Q: What does PET-OMat-S (machine-learned potential) give for a neutral vacant aluminum site (site 3 of 3) in ordered Al₀.₇₅Ga₀.₂₅N (space group P3m1, #156) (32-atom supercell, referenced to the pure elements)?
A: The formation enthalpy is 8.92 eV.

Task: estimate the r2SCAN result for Mg substituting for Al in Al (space group I4/mmm) (1 in 36).
Answer: a-axis lattice constant 2.822 angstrom, c-axis lattice parameter 4.035 angstrom, doped-site bond distance d_avg, averaged over the 12 nearest neighbours 2.861 angstrom and atomic volume change ΔΩ/Ω0 0.929 %

Task: estimate the HSE06 result for the (010) surface of BaCu2P4 (space group Fddd) (10.0 Å film) (remark: doubtful: it includes the strain energy of another functional's geometry).
Answer: surface energy γ 0.70 J/m^2

Q: What does HSE06 give for a (0001) slab of Mo₂TaW₂ (space group R-3m, #166) (thickness t = 9.1 Å)?
A: The calculated energy gap is 0.00 eV.

Q: What does LDA give for a slab cut parallel to the (100) plane of NNiSiY (thickness: approx. 7 Å, indexing: ordered cell)?
A: The electronic DOS in a window of about ±0.2 eV centered on the Fermi energy is 0.543 states/eV per atom.

Task: estimate the HISS+SOC result for a (110) slab of AlBiPt₂Zr₂ (space group I-42d, #122) (thickness t = 11.2 Å) (remark: doubtful: the gap is so narrow that the bands may be crossed or inverted).
Answer: calculated minimum direct band gap 0.223 eV

Q: What does HSE06 give for a (010) slab of BiS₆Sc₃ (space group P2₁/m, #11) (thickness t = 7.5 Å)?
A: The calculated energy gap is 2.52 eV.

Experimentally, Mg0.5Zn0.5O (alloy) has a band gap of 4.5 eV (film).
Q: What does r2SCAN give for a (100) slab of ordered Mg₀.₅Zn₀.₅O (space group P-4m2, #115) (thickness t = 14.6 Å)?
A: The calculated energy gap is 2.33 eV.

Task: estimate the r2SCAN result for N substituting for Si in BaSi2 (space group P4332) (6.25% N).
Answer: a-axis lattice constant 6.667 angstrom, doped-site bond distance d_avg, averaged over the 3 nearest neighbours 1.978 angstrom and atomic volume change ΔΩ/Ω0 -3.220 %

Q: What does r2SCAN give for Ti substituting for Ca (11-fold site) in Ca2AuGe2 (space group C2/m) (1 in 12)?
A: The a-axis lattice constant is 10.63 angstrom, the b lattice parameter is 4.433 angstrom, the c-axis lattice parameter is 10.65 angstrom, the doped-site bond distance d_avg, averaged over the 11 nearest neighbours is 3.053 angstrom and the atomic volume change ΔΩ/Ω0 is -2.128 %.

Q: What does SCAN+rVV10 give for a (010) slab of IrSb₂ (space group P2₁/c, #14) (thickness t = 6.6 Å)?
A: The VBM depth below vacuum is 4.80 eV.

Q: What does PBEsol give for a (100) slab of Co₃FePd₃ (space group Imm2, #44) (thickness t = 4.0 Å)?
A: The nearest-neighbor distance averaged over all atoms is 2.423 angstrom, the film thickness (nucleus to nucleus) is 2.758 angstrom and the minimum atomic pair distance r_min is 2.232 angstrom.

Task: estimate the MS-PBEl result for Ru₅Si₃ (space group Pbam, #55).
Answer: electronic DOS in a window of about ±0.4 eV centered on the Fermi energy 0.717 states/eV per atom

Task: estimate the SG4 result for AlPd₅Zn₄ (space group P4/mmm, #123).
Answer: calculated energy gap 0.00 eV

Task: estimate the PBEsol result for Rb substituting for Sr in SrCuP (space group P-6m2) (1 in 8).
Answer: electronic DOS in a window of about ±0.4 eV centered on the Fermi energy 0.210 states/eV per atom

Q: What does r2SCAN give for a 2D slab of MoS₂TaTe₂ (space group Pm, #6) (N = 3 layers)?
A: The electronic DOS in a window of about ±0.2 eV centered on the Fermi energy is 0.584 states/eV per atom.

Q: What does r2SCAN give for neutral interstitial copper in lithium borohydride (space group Ama2, #40) (48-atom supercell, referenced to the pure elements) (remark: doubtful: it includes the strain energy of another functional's geometry)?
A: The formation enthalpy is 2.95 eV.

Task: estimate the PBEsol result for Cs₃K₃SSe₃Te₂ (space group R3, #146) (remark: doubtful).
Answer: reciprocal of the direction-averaged inverse hole effective mass 2.358 mₑ

Q: What does HSE06 give for a neutral vacant calcium site (14-fold site) in Ca₃Ga₃Ni₂ (space group P-1, #2) (supercell size: 32 atoms)?
A: The electronic DOS in a window of about ±0.4 eV centered on the Fermi energy is 0.441 states/eV per atom.

Q: What does r2SCAN give for a (100) slab of As₂CoCr (space group Pmn2₁, #31) (thickness t = 5.2 Å)?
A: The electronic DOS in a window of about ±0.4 eV centered on the Fermi energy is 0.500 states/eV per atom, the DOS spin polarization near EF is 15.57 % and the largest local magnetic moment (spin contribution) is 3.322 Bohr magnetons.

Q: What does PET-OMat-S (machine-learned potential) give for AlMnSi (space group I4mm, #107)?
A: The formation energy is -0.42 eV per atom.

Q: What does GW (G0W0@r2SCAN) give for Ga substituting for B (site 4 of 5) in In2B5N7 (space group Cm) (1 in 15)?
A: The calculated widest band gap in the vicinity of the Fermi level is 1.594 eV and the calculated energy separation between the highest filled and lowest empty states is 1.594 eV.

Task: estimate the r2SCAN result for AlRh₆Ti (space group Pmm2, #25).
Answer: V/N 13.9 Å3/atom

Q: What does PBEsol give for La₃Mn₂O₁₄Sb₃ (space group R-3m, #166)?
A: The calculated energy separation between the highest filled and lowest empty states is 0.000 eV.

Task: estimate the r2SCAN+rVV10 result for GeIrZr (space group Pnma, #62).
Answer: electronic DOS in a window of about ±0.4 eV centered on the Fermi energy 0.516 states/eV per atom

Q: What does HISS give for a (100) film of Ti2RuSi2 (about 9 Å thick (on the ordered crystal's own axes))?
A: The calculated energy gap is 0.00 eV.

Q: What does HSE06+D3(BJ) give for a neutral Se interstitial in In5Ga3Se7S (space group P1) (32-atom cell)?
A: The calculated widest band gap in the vicinity of the Fermi level is 1.273 eV and the calculated energy separation between the highest filled and lowest empty states is 1.273 eV.

Task: estimate the vdW-DF-cx result for Te₂Ti₃ (space group I4/mmm, #139).
Answer: electronic DOS in a window of about ±0.2 eV centered on the Fermi energy 0.834 states/eV per atom

Q: What does r2SCAN give for a neutral selenium-on-tungsten antisite defect (site 2 of 2) in CrS₄Se₂W₂ (space group P3m1, #156) (36-atom supercell, referenced to the pure elements) (remark: doubtful: it includes the strain energy of another functional's geometry)?
A: The formation enthalpy is 6.96 eV.

Task: estimate the PET-OMAD-S (machine-learned potential) result for NbRu₂Ti (space group P4/mmm, #123).
Answer: bulk elastic modulus 224 GPa

Q: What does PET-OMat-S (machine-learned potential) give for a (10-10) slab of Sc₂TiZn₆ (space group P6/mmm, #191) (thickness t = 19.2 Å)?
A: The surface energy γ is 1.34 J/m^2.

Task: estimate the LDA result for a neutral rhodium-on-calcium antisite defect in Ca₂RhZn₃ (space group R-3m, #166) (24-atom supercell, referenced to the pure elements) (remark: doubtful: it includes the strain energy of another functional's geometry).
Answer: formation enthalpy 0.83 eV